Calculated properties

When the reaction Mo(CO)6 → Mo(CO)5* + CO at a full inhibitor layer of benzotriazole (bound by benzotriazole + OH* → C6H4N3* + H2O; 3.6 per nm²), less one molecule per cell, on amorphous Al2O3 with 7.2 OH per nm² (1.11 nm² cell, gas at 10 Pa) is calculated with transition-state theory on r²SCAN+rVV10 (remark: not checked against measurements; one patch of a glass that a learned potential made; the slab has a lower form; with estimated vibrations), the log10 of the site-normalised net rate (s⁻¹) at 150 °C, parallel reactions not considered is -9.7, the log10 of the site-normalised net rate (s⁻¹) at 250 °C, parallel reactions not considered is -8.0 and the log10 of the site-normalised net rate (s⁻¹) at 350 °C, parallel reactions not considered is -6.8. We ran transition-state theory on rev-vdW-DF2//r²SCAN+rVV10 on the reaction PH2(tBu) → C4H10P* + H* (by P-H scission, with the H going to the surface's N, opening one of the surface's Si-N bonds; PH2(tBu) = (tert-butyl)phosphine) on a-Si$_3$N$_4$ with 4.3 NH$_2$/nm² and 4.3 NH/nm² (10 Pa gas pressure, 1.16 nm² cell) (remark: this method missed its lab check on sticking probabilities; its edge-sharing tetrahedra may be unusually reactive; one patch of a glass that a learned potential made; the product can fall back, so it assumes a further step that takes 1 s; the slab has a lower form) and found that its log10 of the site-normalised net rate (s⁻¹) at 150 °C, parallel reactions not considered is -19.3, its log10 of the site-normalised net rate (s⁻¹) at 250 °C, parallel reactions not considered is -18.2, its log10 of the site-normalised net rate (s⁻¹) at 350 °C, parallel reactions not considered is -17.5 and its log10 of the site-normalised net rate (s⁻¹) at 450 °C, parallel reactions not considered is -16.9. When the reaction O-H* + Ru(PhEt)(Et-chd) → O-Ru(PhEt)(Et-chd·H)* (Ru(PhEt)(Et-chd) = (1-ethyl-1,4-cyclohexadiene)(ethylbenzene)ruthenium) at a full inhibitor layer of (dimethylamino)trimethylsilane (bound by SiMe3(NMe2) + H* → SiC3H9* + C2H7N; 0.7 per nm²) on methylated amorphous SiO$_2$ with 2.8 Si-CH$_3$/nm² and 1.4 OH/nm² (model of SiOCH) (10 Pa gas pressure, 1.45 nm² cell) is calculated with transition-state theory on optB88-vdW//r²SCAN+rVV10 (remark: not checked against measurements; a spectator ligand has slipped on or left its metal; crowded by its periodic images; one patch of a glass that a learned potential made; the product can fall back, so it assumes a further step that takes 1 s; the slab may have a lower form; with estimated vibrations), the log10 of the site-normalised net rate (s⁻¹) at 150 °C, parallel reactions not considered is -14.2, the log10 of the site-normalised net rate (s⁻¹) at 250 °C, parallel reactions not considered is -12.9 and the log10 of the site-normalised net rate (s⁻¹) at 350 °C, parallel reactions not considered is -13.4. When the reaction Ru(chd)(CO)3 → Ru(chd)(CO)2* + CO* (Ru(chd)(CO)3 = tricarbonyl(1,3-cyclohexadiene)ruthenium) at a full inhibitor layer of trimethoxy(propyl)silane (bound by Si(nPr)(OMe)3 → SiC6H15O3* + ½ H2; 1.9 per nm²), less one molecule per cell, on clean Ru(0001) surface (10 Pa gas pressure, 1.57 nm² cell) is calculated with transition-state theory on r²SCAN+rVV10 (remark: not checked against measurements; an unconfirmed saddle; with estimated vibrations), the log10 of the site-normalised net rate (s⁻¹) at 150 °C, parallel reactions not considered is 4.2, the log10 of the site-normalised net rate (s⁻¹) at 250 °C, parallel reactions not considered is 4.2 and the log10 of the site-normalised net rate (s⁻¹) at 350 °C, parallel reactions not considered is 4.1.